Simulation summary

Crystal & Case & Method & Remark & Result \\
\hline
clean (100)-oriented TiN surface & C atom (bonded to 2 H, C and Al; one of 2 alike) of intact adsorbed AlEt3, surface coverage 0.86 nm⁻² & PBEsol ΔSCF on r2SCAN+rVV10 geometries & its lab check passed, but had no case like this; the hole is probably overscreened in this small cell & core-level C 1s binding energy (from the Fermi level, calibrated to one measured line) 284.51 eV \\
pristine copper (111) substrate & C atom (bonded to H and 2 N) of intact adsorbed imidazole, surface coverage 1.14 nm⁻² & r2SCAN ΔSCF on r2SCAN+rVV10 geometries & its lab check passed, but had no case like this & core-level C 1s binding energy (from the Fermi level, calibrated to one measured line) 286.48 eV \\
clean amorphous InGaZnO$_4$ & C atom (bonded to 3 H and N; one of 8 alike) of intact adsorbed Hf(NMe2)4, surface coverage 0.86 nm⁻² & r2SCAN ΔSCF on r2SCAN+rVV10 geometries & its lab check passed, but had no case like this; one small patch, and a learned potential made the glass; partly dissociated, with a bond stretched by over 18% & core-level C 1s binding energy (from the vacuum level of the adsorbate-free surface, calibrated to one measured line) 291.50 eV \\
hydroxylated wurtzite ZnO(0001), with 5.6 bridging OH per nm² & C atom (in C6H18HfN3; bonded to 3 H and N; one of 6 alike) of the adsorbed product of the step O-H* + Hf(NMe2)4 → O-Hf(NMe2)3* + HNMe2, coverage 0.92 per nm² & r2SCAN ΔSCF on r2SCAN+rVV10 geometries & its lab check passed, but had no case like this; the slab has an unscreened polarization field; the slab's own field lowers the top's lines by roughly 0.2 eV against the substrate's; the product may have lower forms & core-level C 1s binding energy (from the vacuum level of the adsorbate-free surface, calibrated to one measured line) 289.04 eV \\
Si(100)-(2×1), with one OH and one H on each dimer, and every OH on the same side of the row & C atom (bonded to 3 H and C; one of 3 alike) of intact adsorbed AlEt3, coverage 0.85 per nm² & PBEsol ΔSCF on r2SCAN+rVV10 geometries & its lab check passed, but had no case like this & core-level C 1s binding energy (from the vacuum level of the adsorbate-free surface, calibrated to one measured line) 288.58 eV \\
amorphous SiO$_2$ with 4.1 OH groups/nm² & C atom (bonded to 2 H, N and C; C-N 1.46 Å, C-C 1.52 Å; one of 3 alike) of intact adsorbed Hf(NEtMe)4, surface coverage 0.69 nm⁻² & HSE06 ΔSCF on r2SCAN+rVV10 geometries & its lab check passed, but had no case like this; one small patch, and a learned potential made the glass; the surface is metastable, as it has a lower form; at best metastable, as a reacted form is lower & core-level C 1s binding energy (from the vacuum level of the adsorbate-free surface, calibrated to one measured line) 290.92 eV \\
clean β-Si$_3$N$_4$(0001) surface & C atom (in C2H5; bonded to 3 H and C) of reacted ZnEt2 (split into C2H5Zn (on N and Si) and C2H5 (on Si)), surface coverage 0.67 nm⁻² & HSE06 ΔSCF on r2SCAN+rVV10 geometries & its lab check passed, but had no case like this; the surface is metastable, as it has a lower form; other products may be lower & core-level C 1s binding energy (from the vacuum level of the adsorbate-free surface, calibrated to one measured line) 289.79 eV \\
pristine molybdenum (110) substrate & C atom (bonded to 2 H, N and C; one of 3 alike) of intact adsorbed NEt3, surface coverage 0.89 nm⁻² & r2SCAN ΔSCF on r2SCAN+rVV10 geometries & its lab check passed, but had no case like this & core-level C 1s binding energy (from the Fermi level, calibrated to one measured line) 285.83 eV \\